First-principles data

| crystal | space group | case | method | remark | result |
|---|---|---|---|---|---|
| monoclinic Cd2Bi2S4IBr | No. 8 | (001)-plane biaxial strain: +2.4% | DFT-PBEsol | - | hole mass (harmonic mean over directions) 1.098 m_e; energy relative to the unstrained cell 5.602 meV/atom; mean in-plane stress, positive in tension 1.509 GPa |
| rhombohedral CdZn4Se5 | No. 160 | (0001)-plane biaxial strain: -1.5% | DFT-PBEsol | - | hole mass (harmonic mean over directions) 0.286 m_e; energy relative to the unstrained cell 4.216 meV/atom; mean in-plane stress, positive in tension -1.797 GPa |
| rhombohedral Pb2ZrTiO6 | No. 160 | - | DFT (LDA) | - | hole mass (harmonic mean over directions) 0.584 m_e |
| MgZnCl4 | C2/m | +1.6% biaxial strain in the (100) plane, other dimensions held | r2SCAN+D4 | doubtful | hole mass (harmonic mean over directions) 1.904 m_e |
| Y2CaS4 | Fd-3m | - | DFT-PBE | doubtful | hole mass (harmonic mean over directions) 0.898 m_e |
| GeTi2O6 | C222 | - | PBE+U | doubtful | hole mass (harmonic mean over directions) 2.445 m_e |
| orthorhombic ZrGeO4 | No. 31 | (100)-plane biaxial strain: -1.5% | DFT-PBE | - | hole mass (harmonic mean over directions) 1.807 m_e; energy relative to the unstrained cell 5.686 meV/atom; mean in-plane stress, positive in tension -5.208 GPa |
| ZrSiC2 | R3m | +1.6% uniaxial strain along [0001] | DFT-PBE | - | hole mass (harmonic mean over directions) 0.769 m_e; energy relative to the unstrained cell 3.238 meV/atom; uniaxial stress, positive in tension 4.836 GPa |
| InAlAs2 | Pmn21 | - | RPBE+D3 | - | hole mass (harmonic mean over directions) 0.134 m_e |
| Ta3NbO10 | Pm | - | DFT (r2SCAN) | - | hole mass (harmonic mean over directions) 4.870 m_e |
| monoclinic TiSi3O8 | No. 12 | - | DFT (LDA) | - | hole mass (harmonic mean over directions) 1.434 m_e |
| MgO | Fm-3m | - | DFT-PBE | - | hole mass (harmonic mean over directions) 0.853 m_e |